rev-vdW-DF2 run on OH-terminated amorphous SiO₂ (4.1 OH nm⁻²), band of the bend of OH bonded to Si (one mode per cell) at the reacting site after the step O-H* + O-Hf(NEtMe)3* → (O)2Hf(NEtMe)2* + HNEtMe (earlier: Hf(NEtMe)4 binds at O-H and loses NEtMe as HNEtMe), 1.5 nm² cell (remark: such values missed their lab check in r2SCAN+rVV10; one small patch, and a learned potential made the glass; the product may have lower forms) finished: harmonic wavenumber = 922 cm-1
r²SCAN run on Si-I, Cᵢ–Nᵢ pair, charge 0, Cs symmetry, local vibrational mode: the 3rd highest of 6, shared by the defect's N and C finished: harmonic wavenumber = 745 cm-1, harmonic wavenumber (64-site cell, one k-point) = 739 cm-1, harmonic wavenumber (¹⁵N in place of ¹⁴N at the defect's N) = 740 cm-1, harmonic wavenumber (¹³C in place of ¹²C at the defect's C) = 740 cm-1